First-principles data

## PtSi (platinum silicide) (I4/mcm, no. 140), (110) facet, 11.6 Å film
MS-PBEl results
electron work function: 4.3 eV
observed: PtSi (Pnma): work function = 5.4 eV (300 K)

## TiV2N (P4/nmm), (100) surface, 7.5 Å film
hybrid DFT (HSE06) results
electron work function: 3.4 eV